Ga<sub>5</sub>CuPd<sub>6</sub> [P2/m], (001)-oriented surface, d<sub>slab</sub> = 6.1 Å; PBEsol; γ<sub>surf</sub>: 1.17 J/m2
MgBa<sub>5</sub> [C2/m], (100)-oriented surface, d<sub>slab</sub> = 20.5 Å; HSE06 (remark: doubtful: it includes the strain energy of another functional's geometry); γ<sub>surf</sub>: 0.29 J/m2